DFT results

compound & space group & case & functional & result \\
\hline
cubic cobalt disilicide (CoSi2) & Fm-3m, cubic & randomly distributed substitutional Al on Si sites, c = 12.1/100 per lattice site, or 18% relative to Si sites only & PBEsol & smallest nearest-neighbour separation between aluminum atoms 2.68 Å; closest Al···Co contact 2.32 Å; closest Al···Si contact 2.62 Å; smallest nearest-neighbour separation between cobalt atoms 3.58 Å; closest Co···Si contact 2.25 Å; smallest nearest-neighbour separation between silicon atoms 2.57 Å \\
gas-phase protolysis Sc(Me-amd)Cp2 + HI → Sc(Me-amd)CpI + CpH & - & Me-amd: N,N'-dimethylacetamidinate & ωB97M-V//ωB97X-D3(BJ) & Eckart tunnelling factor κ at 100 °C for the highest TS 1.7; Eckart tunnelling factor κ at 200 °C for the highest TS 1.4; Eckart tunnelling factor κ at 300 °C for the highest TS 1.2; Eckart tunnelling factor κ at 400 °C for the highest TS 1.2 \\